Calculated properties

IrW3O8 in Immm / r2SCAN (remark: doubtful: the cell and its end members may not have kept one structure) / mixing energy relative to IrO$_{2}$ and WO$_{2}$ in the P42/mnm structure 5.968 meV per atom